Formula & Symmetry & Case & Method & Remark & Result & measured \\
\hline
rhombohedral O₆PbSnY₂ & R32 & - & GGA-PBEsol & - & directionally averaged hole effective mass (harmonic mean) 2.655 m_0 & - \\
tetragonal Pb₃SnTe₄ & P4/mmm & (001) plane strained biaxially by +2.4%, remaining dimensions unchanged & GGA-PBE & - & directionally averaged hole effective mass (harmonic mean) 0.112 m_0; average in-plane stress (tensile positive) 2.329 GPa & - \\
tetragonal ordered SrHf₀.₅Zr₀.₅O₃ & P4/m & - & r²SCAN & - & directionally averaged hole effective mass (harmonic mean) 1.240 m_0 & - \\
BaSnGe3O9 & P-6c2 & +3.6% biaxial strain in the (10-10) plane, other dimensions held & GGA-PBEsol & doubtful & directionally averaged hole effective mass (harmonic mean) 2.977 m_0; E(ε) − E(0) 25.64 meV atom⁻¹ & - \\
montroydite (HgO) & Pnma & - & r²SCAN & - & directionally averaged hole effective mass (harmonic mean) 1.282 m_0 & - \\
O₂Ti(B) & - & -1% axial strain in the [010] direction & GGA-PBE & doubtful & directionally averaged hole effective mass (harmonic mean) 3.836 m_0 & unstrained TiO2 (anatase, I41/amd): hole mass 0.8 m_e (298 K) \\
ordered In₀.₅Ga₀.₅S & - & sheet & PBE+SOC & doubtful & directionally averaged hole effective mass (harmonic mean) 3.188 m_0 & - \\
monoclinic Cu₂InO₄Sc & C2/m & in the unit cell of Cu₂InAlO₄ & GGA-PBEsol & doubtful & directionally averaged hole effective mass (harmonic mean) 3.162 m_0 & - \\
monoclinic Be₃Cd₄SeTe₆ & Cm & - & GGA-PBEsol & - & directionally averaged hole effective mass (harmonic mean) 0.268 m_0 & - \\
LiInBr4 & P3m1 & - & r2SCAN+D4 & doubtful: the gap is so narrow that the bands may be inverted & directionally averaged hole effective mass (harmonic mean) 2.191 m_0 & - \\
rhombohedral ordered Cd₀.₂Zn₀.₈S & R3m & - & GGA-PBEsol & - & directionally averaged hole effective mass (harmonic mean) 0.481 m_0 & - \\
monoclinic ordered GeS₀.₁₂₅Se₀.₃₇₅Te₀.₅ & Pm & +0.8% axial strain in the [010] direction & rev-vdW-DF2 & - & directionally averaged hole effective mass (harmonic mean) 0.287 m_0; E(ε) − E(0) 0.218 meV atom⁻¹; uniaxial stress (tension positive) 0.334 GPa & - \\
1:2 ordered perovskite Ba₃MgNb₂O₉ & - & - & GGA-PBEsol & doubtful & directionally averaged hole effective mass (harmonic mean) 1.233 m_0 & - \\
hexagonal La₂O₃ & - & - & PBE+D3(BJ) & doubtful & directionally averaged hole effective mass (harmonic mean) 2.016 m_0 & - \\
monoclinic ordered Mg₀.₃₇₅Zn₀.₆₂₅S₀.₁₂₅Se₀.₈₇₅ & Pm & +1.5% isotropic strain within the (010) plane & GGA-PBE & - & directionally averaged hole effective mass (harmonic mean) 0.316 m_0; E(ε) − E(0) 3.161 meV atom⁻¹; average in-plane stress (tensile positive) 1.457 GPa & - \\
SeTeW & - & sheet, under an in-plane biaxial strain of -2% & WC & - & directionally averaged hole effective mass (harmonic mean) 0.614 m_0 & - \\
tetragonal ordered Ba₀.₅Ca₀.₅TiO₃ & P4mm & in the unit cell of BaSrTi₂O₆ & GGA-PBE & doubtful & directionally averaged hole effective mass (harmonic mean) 1.559 m_0 & - \\
orthorhombic BiHf₂KO₆ & Pmm2 & - & r²SCAN & doubtful & directionally averaged hole effective mass (harmonic mean) 1.740 m_0 & - \\
tetragonal ordered SnZr₀.₅Ti₀.₅O₃ & P4mm & - & GGA-PBEsol & - & directionally averaged hole effective mass (harmonic mean) 0.523 m_0 & - \\
InGa3N4 & Pm & -2% uniaxial strain along [010] & GGA-PBE & - & directionally averaged hole effective mass (harmonic mean) 0.295 m_0; E(ε) − E(0) 3.858 meV atom⁻¹; uniaxial stress (tension positive) -4.791 GPa & - \\
rhombohedral ordered K₀.₅Li₀.₅NbO₃ & R3m & -1.6% isotropic strain within the (0001) plane & GGA-PBE & doubtful & directionally averaged hole effective mass (harmonic mean) 2.224 m_0 & - \\
orthorhombic ordered Hf₀.₅Zr₀.₅O₂ & Pban & - & GGA-PBE & doubtful & directionally averaged hole effective mass (harmonic mean) 1.823 m_0 & - \\
trigonal AlGa₅N₆ & P31m & -2% axial strain in the [112̄0] direction & GGA-PBE & - & directionally averaged hole effective mass (harmonic mean) 0.485 m_0; E(ε) − E(0) 4.185 meV atom⁻¹; uniaxial stress (tension positive) -5.669 GPa & - \\
GaIn₅Se₆ & - & sheet, under an in-plane biaxial strain of +1.5% & GGA-PBEsol & doubtful & directionally averaged hole effective mass (harmonic mean) 3.566 m_0 & - \\
rhombohedral MoSeTe & R3m & - & LDA & - & directionally averaged hole effective mass (harmonic mean) 1.044 m_0; G_VRH 34.77 GPa; modulus of elasticity (Hill average) 84.59 GPa; C11 163.7 GPa; C12 41.49 GPa & - \\
rhombohedral La₄O₁₂Zr₃ & R3̄ & - & SCAN & - & directionally averaged hole effective mass (harmonic mean) 1.186 m_0 & - \\
rhombohedral ordered YSc₀.₅In₀.₅N₂ & R3̄m & +1% isotropic strain within the (101̄0) plane & GGA-PBE & - & directionally averaged hole effective mass (harmonic mean) 0.436 m_0; E(ε) − E(0) 2.696 meV atom⁻¹; average in-plane stress (tensile positive) 3.289 GPa & - \\
ordered GeSe₀.₅Te₀.₅ & - & sheet & LDA & - & directionally averaged hole effective mass (harmonic mean) 0.174 m_0 & - \\
trigonal Br₂V & P3̄m1 & in the unit cell of VI₂ & r²SCAN & doubtful & directionally averaged hole effective mass (harmonic mean) 4.215 m_0 & - \\
orthorhombic ordered Ga₀.₅Al₀.₅P₀.₅Sb₀.₅ & Pmm2 & - & GGA-PBE & - & directionally averaged hole effective mass (harmonic mean) 0.160 m_0 & - \\
triclinic BrMoTe₄ & P1̄ & - & r2SCAN+D3(BJ) & doubtful & directionally averaged hole effective mass (harmonic mean) 0.853 m_0 & - \\
monoclinic ordered Cd₀.₇₅Zn₀.₂₅Se & P2₁ & - & r2SCAN+D4 & - & directionally averaged hole effective mass (harmonic mean) 0.279 m_0 & - \\